{"compound": "Ca5 Ga4 In1", "space_group": "P4/mmm", "method": "DFT-r2SCAN", "shear modulus μ [GPa]": 27.8, "Young's modulus [GPa]": 68.0, "Poisson ratio": 0.22, "ρ [g cm⁻³]": 3.93, "K [GPa]": 41.0, "universal anisotropy": 1.9}